Crystal	Case	Functional	Remark	Change in formation energy at +1% strain under uniaxial stress along [100] [meV]
hcp Ru	manganese at a substitutional site (Mn_Ru)	PBEsol	this method missed its lab check	26